When the Ti_La defect in LaCN2F in No. 63 (substitution level 1/6) is calculated with HSE06, the substitution energy is 3.91 eV.

When P substituting for S (next to 3 Re) in Re3SnS4Te4 in R3m (1 in 16) is calculated with PET-OMat-S (machine-learned potential), the substitution energy is 0.81 eV.

We ran r2SCAN on the As_Se defect (next to 3 Cd and 1 Mg) in MgCd5S2Se4 in No. 146 (substitution level 1/8) and found that its substitution energy is 2.46 eV.

We ran SevenNet-0 (machine-learned potential) on the Mo_Mn defect in Mn3Co in No. 194 (substitution level 1/18) and found that its substitution energy is -0.02 eV.

We ran r2SCAN+D3(BJ)-ATM+SOC on the Cd_Al defect (13-fold site) in Ti6Ir7Al16 in No. 225 (substitution level 1/16) and found that its substitution energy is 1.93 eV.

When As substituting for Ge in BaNi2Ge in P63/mmc (1 in 8) is calculated with r2SCAN+SOC (remark: doubtful: it includes the strain energy of another functional's geometry), the substitution energy is -0.48 eV.

We ran r2SCAN+SOC on the Sn_Sb defect (8-fold site) in NaInSb in No. 1 (substitution level 1/12) (remark: doubtful: it includes the strain energy of another functional's geometry) and found that its substitution energy is 0.77 eV.

We ran PBEsol on the Zr_Hf defect in Hf3VC4 in No. 221 (substitution level 1/12) and found that its substitution energy is 0.22 eV.

We ran PBEsol on the Ge_Ga defect (14-fold site) in YRuGa3 in No. 221 (substitution level 1/18) and found that its substitution energy is -0.38 eV.

When the Ga_Co defect (next to 4 Co, 6 Fe and 4 Ni) in Fe3Co3Ni in No. 1 (substitution level 1/12) is calculated with PBEsol, the substitution energy is -0.74 eV.

When the Ta_Nb defect in NbRu2Pt in No. 123 (substitution level 1/8) is calculated with PBEsol, the substitution energy is -0.22 eV.

We ran BEEF-vdW on the Sn_Al defect in ordered Ga0.75Al0.25N in No. 42 (substitution level 1/4) and found that its substitution energy is 4.83 eV.

We ran r2SCAN+rVV10 on the Pd_Ni defect in Ti4Pt3NiGe4 in No. 160 (substitution level 1/4) and found that its substitution energy is 0.04 eV.

When Pt substituting for Ni in MnNiN2 in I-42d (1 in 8) is calculated with PBEsol, the substitution energy is 1.50 eV.

We ran PBEsol on the S_Se defect (site 2 of 2) in Sn6Sb2TeSe3 in No. 2 (substitution level 1/9) (remark: doubtful) and found that its substitution energy is 0.07 eV.

When the Al_Ga defect (4-fold site) in Ba2Au4ZnGa3 in No. 21 (substitution level 1/9) is calculated with PET-MAD-S 1.6 (machine-learned potential), the substitution energy is -0.01 eV.